Computed values

HfZrO4 (Pc), Si on Hf's site next to a vacancy of O, polar orthorhombic phase, Hf and Zr in alternate (001) planes, charge +1, spin 1/2, on the O site with 2 Hf and 2 Zr at a mean 2.19 Å, about C1 symmetry, nucleus: Zr with 6 O at 2.06 to 2.27 Å, 3.4 Å from the atom with the most spin; hybrid DFT (HSE06) (remark: hardly checked against measurements for such a metal; this charge is never the stable one; much of the isotropic part may be the PAW potential's error; the isotropic part is numerically unsure by about 3 MHz; the orbital term is left out, and may be large; the isotropic part lacks core polarization); smallest-magnitude principal value of the ⁹¹Zr hyperfine tensor 2.21 MHz; intermediate-magnitude principal value of the ⁹¹Zr hyperfine tensor 6.47 MHz; largest-magnitude principal value of the ⁹¹Zr hyperfine tensor -21.7 MHz
monoclinic ZrO2 (P21/c), Sc on Zr's site next to a vacancy of O, charge 0, spin 1/2, on the O site with 3 Zr at a mean 2.09 Å, about C1 symmetry, nucleus: Zr with 7 O at 2.06 to 2.27 Å, 3.4 Å from the atom with the most spin; hybrid DFT (HSE06) (remark: hardly checked against measurements for such a metal; much of the isotropic part may be the PAW potential's error; the isotropic part is numerically unsure by about 3 MHz; the orbital term is left out, and may be large; the isotropic part lacks core polarization); smallest-magnitude principal value of the ⁹¹Zr hyperfine tensor -7.91 MHz; intermediate-magnitude principal value of the ⁹¹Zr hyperfine tensor -8.72 MHz; largest-magnitude principal value of the ⁹¹Zr hyperfine tensor -9.59 MHz
ferroelectric orthorhombic hafnium(IV) oxide, vacancy–zirconium defect pair (Va_{O}–Zr_{Hf}), charge +1, spin 1/2, on the O site with 3 Hf at a mean 2.10 Å, about C1 symmetry, nucleus: Zr with 6 O at 2.11 to 2.21 Å, part of the defect and with the most spin; hybrid DFT (HSE06) (remark: the isotropic part is numerically unsure by about 3 MHz; the electron may be partly the host's own; the isotropic part lacks core polarization); smallest-magnitude principal value of the ⁹¹Zr hyperfine tensor -111 MHz; intermediate-magnitude principal value of the ⁹¹Zr hyperfine tensor -114 MHz; largest-magnitude principal value of the ⁹¹Zr hyperfine tensor -159 MHz
zircon-type ZrSiO4, nitrogen–fluorine defect pair (N_{O}–F_{O}), charge +1, spin 1/2, about Cs symmetry, nucleus: Zr with 6 O at 2.05 to 2.25 Å, 1 N at 2.30 Å and 1 F at 2.34 Å, 2.3 Å from the atom with the most spin; hybrid DFT (HSE06) (remark: the isotropic part is numerically unsure by about 3 MHz; the isotropic part lacks core polarization); smallest-magnitude principal value of the ⁹¹Zr hyperfine tensor 7.89 MHz; intermediate-magnitude principal value of the ⁹¹Zr hyperfine tensor 8.11 MHz; largest-magnitude principal value of the ⁹¹Zr hyperfine tensor 9.72 MHz
hexagonal lanthanum sesquioxide (No. 164), vacancy–zirconium defect pair (Va_{O}–Zr_{La}), charge +2, spin 1/2, on the O site with 4 La at a mean 2.39 Å, about C3v symmetry, nucleus: Zr with 6 O at 2.14 to 2.18 Å, part of the defect, 4.04 Å from the atom with the most spin; hybrid DFT (HSE06) (remark: hardly checked against measurements for such a metal; the isotropic part is numerically unsure by about 3 MHz; the isotropic part lacks core polarization); smallest-magnitude principal value of the ⁹¹Zr hyperfine tensor 1.63 MHz; intermediate-magnitude principal value of the ⁹¹Zr hyperfine tensor 6.19 MHz; largest-magnitude principal value of the ⁹¹Zr hyperfine tensor 6.19 MHz